[PET-MAD-S 1.6 (machine-learned potential)] monoclinic Zn₂SnCd₂Te₅ (space group No. 9): cell volume per atom = 34 Å3/atom
[PET-OMat-S (machine-learned potential)] orthorhombic InAlZr₄ (space group No. 51): cell volume per atom = 22 Å3/atom